* rutile (titania), H<sub>i</sub>–Al<sub>Ti</sub> pair, charge -1, spin 1/2, about C1 symmetry, nucleus: H with 1 O at 0.98 Å, part of the defect, 5.56 Å from the atom with the most spin: HSE06 hybrid DFT isotropic ¹H hyperfine coupling a 0.00 MHz, axial ¹H hyperfine coupling b (A∥ = a + 2b) 0.38 MHz, net spin on the atom (in its Voronoi cell) 0.000 electrons